DFT results

Task: estimate the DD-PBE0 on HSE06 geometries result for the Ca–Ge complex (Ca_Al–Ge_Al) in α-Al2O3 (charge -1, spin 1/2, about C3 symmetry, nucleus: Al with 6 O at 1.85 to 2.00 Å, 3.54 Å from the atom with the most spin, mean of 3 alike) (remark: this charge is never the stable one).
Answer: aluminum-27 nuclear quadrupole coupling eQV_zz/h -3.92 MHz and Voronoi spin population of the atom 0.002 electrons

Task: estimate the HSE06 result for O on N's site next to Sc on Al's site in wurtzite AlN [P63mc] (charge 0, spin 1/2, about C1 symmetry, nucleus: Al with 4 N at 1.87 to 1.90 Å, 5.31 Å from the atom with the most spin).
Answer: aluminum-27 nuclear quadrupole coupling eQV_zz/h 2.14 MHz, asymmetry of the EFG tensor 0.55, Voronoi spin population of the atom 0.010 electrons, s-orbital spin population in the atom's PAW sphere 0.003 electrons, atomic p spin population ρ_p (PAW sphere) 0.003 electrons and N_d↑ − N_d↓ in the atom's PAW sphere 0.001 electrons